DFT-PBE predicts that a (001) film of KI (about 11 Å thick, with Cs for the outermost K) has an electron affinity of 1.15 eV.
DFT-PBE predicts that the hexagonal zinc telluride (10-10) surface (P63mc) (14.8 Å film) has an electron affinity of 3.74 eV. As measured, ZnTe (cubic, F-43m) has an electron affinity of 3.53 eV (298 K).
DFT-PBE predicts that the Ruddlesden-Popper barium orthoplumbate (001) surface (I4/mmm) (6.7 Å film) has an electron affinity of 2.30 eV.
revPBE predicts that the monoclinic GaAlO3 (100) surface (10.4 Å film) has an electron affinity of 4.22 eV.
DFT-PBEsol gives the trigonal ordered Ge0.25Si0.75 (11-20) surface (P3m1) (7.7 Å film, hydrogen-capped) an electron affinity of 3.22 eV.
DFT-HSE06 gives the (010) surface of P2Te3 (Pnma) (5.8 Å film) an electron affinity of 4.53 eV.
DFT-PBE gives the (110) surface of TiSnSe4 (Imma) (10.4 Å film) an electron affinity of 5.20 eV.
HSEsol gives the orthorhombic lead fluoride (001) surface (P212121) (16.1 Å film) an electron affinity of 2.14 eV.
RPBE gives the WZ aluminum arsenide (11-20) surface (4.0 Å film) an electron affinity of 3.39 eV. When AlAs (F-43m) is measured, the electron affinity is 3.5 eV (approximate value).
DFT-PBEsol predicts that the monoclinic ordered Hf0.5Ti0.5O2 (100) surface (P21) (14.6 Å film) has an electron affinity of 5.00 eV.
DFT (LDA) gives the trigonal Mg2SrN2 (11-20) surface (P-3m1) (5.5 Å film) an electron affinity of 3.48 eV.
HSE03 predicts that a sheet of tetradymite-type Sb2SeTe2 (R-3m) (2 layers) has an electron affinity of 4.35 eV.
DFT-PBEsol predicts that the α-lithium gallate (11-20) surface (8.7 Å film) has an electron affinity of 3.35 eV.
DFT-PBEsol gives the monoclinic ordered In0.25Al0.75N (010) surface (Cm) (4.8 Å film) an electron affinity of 4.14 eV.
DFT-PBE predicts that a (101)-oriented film of hafnium oxide (about 9 Å thick) has an electron affinity of 2.65 eV.
optB86b-vdW gives the rhombohedral ordered PbS0.8Te0.2 (11-20) surface (R-3m) (4.3 Å film) an electron affinity of 3.37 eV.